Q: What does RPBE give for the (001) surface of Y5AuTe4 [I4/m]?
A: The adsorption energy of CH3 by RPBE is 0.64 eV.

Q: What does RPBE give for the (001) triclinic FeC<sub>3</sub>O<sub>3</sub>S surface [P-1]?
A: The adsorption energy of CH3 by RPBE is 1.39 eV.

Q: What does RPBE give for the (111) cubic PdBe<sub>2</sub> surface [Fd-3m]?
A: The adsorption energy of CH3 by RPBE is -0.01 eV.

Task: estimate the RPBE result for the (10-10) surface of Ba3ZrRu2O9 [P63/mmc] (slab: large).
Answer: adsorption energy of CH3 by RPBE 0.31 eV